Simulation summary

According to hybrid DFT (HSE06), InAg$_{3}$ (Pmmm, No. 47) (remark: doubtful: it includes the strain energy of another functional's geometry) has a formation enthalpy of 0.0 eV atom⁻¹.

According to hybrid DFT (HSE06), Ta5Re (P4/mmm) (remark: without LO-TO splitting) has an ω$_{max}$(Γ) of 195 cm⁻¹.

According to hybrid DFT (HSE06), InGa3P3As (R3m) (on the lattice of InGa3P3Sb) has a calculated lowest direct band-gap energy E$_{dir}$ of 1.197 eV.

According to DFT-LDA, Zn$_{3}$Se$_{2}$Te (Imm2, No. 44) has a bulk modulus K of 65 GPa.

According to DFT (r2SCAN), ThSi2-type YSi$_{2}$ ((110) plane strained biaxially by +3%, remaining dimensions unchanged) has a lowest zone-center optical phonon frequency (negative if imaginary) of 91.33 cm⁻¹.

At the DFT (r2SCAN) level, ordered Sc$_{0.8}$In$_{0.2}$N (Immm, No. 71) shows a V/N of 12 Å³ per atom.

At the HISS level, Ba$_{2}$CaSbBr$_{2}$Cl (P4/mmm, No. 123) shows a calculated band-gap energy of 1.9 eV.

At the hybrid DFT (HSE06) level, NbW2CN2 (Cm) shows an electronic density of states near the Fermi level (within about 0.2 eV) of 0.262 states/eV per atom.